Simulation summary

MACE-MPA-0 (machine-learned potential) predicts that SrCd6Zn4 (P-6m2) has an enthalpy of formation of -0.10 eV per atom.